compound & space group & functional & bulk modulus K [GPa] \\
\hline
SnBa$_{2}$Te$_{2}$S$_{2}$ & #11 & r2SCAN+rVV10 & 30 \\